{"compound": "aqueous-phase [Ga(C2H8N2)(OH)(H2O)3]2+", "system": "octahedral, singlet, ligand bound by 2 amine N; ligand, in any protonation state: ethylenediamine", "method": "B3LYP-D4/C-PCM with no outer waters", "Ga–N_amine bond distance [Å]": 2.066, "Ga–OH distance [Å]": 1.860, "shortest Ga–OH2 bond length [Å]": 2.103, "longest Ga–OH2 bond length [Å]": 2.110}